Simulation summary

## NbNBr (space group #164)
PBE+D3(BJ) results
volume: 17 Å³ per atom

## Ba2RuNbO6 (space group P4/mmm), +2% biaxial strain in the (001) plane
DFT-PBE results
volume: 14 Å³ per atom

## AuAlSe₂, two-dimensional structure, +0.75% equibiaxial in-plane strain
MACE-MPA-0 (machine-learned potential) results
remark: doubtful: it relaxed to a cell whose proportions differ from the given one's by over 8%; without LO-TO splitting
highest-frequency Γ mode without LO–TO splitting: 349 1/cm

## Li₂NbBiO₆ (space group #146)
DFT (LDA) results
electron effective mass m*: 0.61 m_e

## Co₃Cu (space group #65)
WC results
electronic density of states near the Fermi level (within about 0.2 eV): 1.103 states/eV per atom
spin polarization near the Fermi level: -71.25 %
largest on-site spin moment: 1.636 μB

## AgNi2Al (space group F-43m), at 12 GPa
optB88-vdW results
volume: 12 Å³ per atom

## GeScGaSe₄ (space group #119), constrained to the GeScSbSe₄ lattice
DFT-PBEsol results
⟨dNN⟩: 2.697 Å
avg. NN distance at the Ga site (6 neighbors): 2.747 Å

## Fe₂Co₃Pt (space group #65), ε = -3% along [001], all other strain components zero
MACE-MPA-0 (machine-learned potential) results
elastic strain energy: 9.118 meV atom⁻¹
σ_uniaxial (tensile > 0): -8.105 GPa